| Crystal | Symmetry | System | Functional | Result |
|---|---|---|---|---|
| TiGeSi2O8 | No. 71 | +0.8% isotropic strain within the (001) plane | optB88-vdW | energy relative to the unstrained cell 2.585 meV/atom; mean in-plane stress, positive in tension 5.562 GPa |
| hexagonal GeSb4Te7 | P-3m1 | +0.8% uniaxial strain along [1-100] | rVV10 | energy relative to the unstrained cell 0.339 meV/atom; uniaxial stress, positive in tension 0.415 GPa |
| Ga2PN | No. 123 | -2.4% isotropic strain within the (001) plane | hybrid DFT (HSE06) | density of states within about 0.2 eV of the Fermi level 0.229 states/eV per atom; mean Fermi velocity 6.895 10⁵ m/s; energy relative to the unstrained cell 15.29 meV/atom; mean in-plane stress, positive in tension -8.141 GPa |
| NaCaTeI | R3m | - | DFT (r2SCAN) | mean lattice thermal conductivity at 300 K 1.037 W/(m K); lattice thermal conductivity across the c axis at 300 K 1.234 W/(m K); lattice thermal conductivity along the c axis at 300 K 0.641 W/(m K); mean lattice thermal conductivity at 300 K with a single isotope of each element 1.040 W/(m K) |